Calculated properties

Calculations on BaBi2Nb2O9 (I4/mmm) with r2SCAN yield a smallest splitting between the lowest and next conduction bands near the conduction band minimum of 0.04 eV and a minimum VB1–VB2 splitting over states near the VBM of 0.00 eV.
Calculations on Y2Se3Br (Immm) with r2SCAN yield a smallest splitting between the lowest and next conduction bands near the conduction band minimum of 1.00 eV, a minimum VB1–VB2 splitting over states near the VBM of 0.06 eV, a r2SCAN electron effective mass along the lightest in-plane direction of 0.13 mₑ and a r2SCAN in-plane m*e,max/m*e,min of 323.7.